According to HISS, Ta8V (I4/mmm, no. 139) has a D(E) averaged from about 0.2 eV below to about 0.2 eV above E_F of 1.087 states/eV per atom.
At the SG4 level, TiNb4 (100) (C2/m, no. 12) (film thickness 13.4 Å) shows a D(E) averaged from about 0.2 eV below to about 0.2 eV above E_F of 1.397 states/eV per atom.